Simulation summary

[DD-r2SCANH] anatase titanium dioxide (space group I4_1/amd), silver substituting for titanium, 1 of 10 replaced (remark: doubtful): calculated max. energy gap near E_F = 1.911 eV [experimental value: undoped TiO2 (anatase, I41/amd): band gap 3.2 eV]
[MS0] SrPbSe2 (space group R-3m), (11-20) surface, 6.5 Å film: electron affinity (EA) = 3.28 eV